When Ag5SbO4Te (P4/nmm) is calculated with HSE06, the calculated band-gap energy is 0.76 eV. We ran PBEsol+DMFT on rhombohedral Al4Ni2Mn (R-3m, No. 166) (on the lattice of MnPt2Al4) and found that its calculated band-gap energy is 0.00 eV.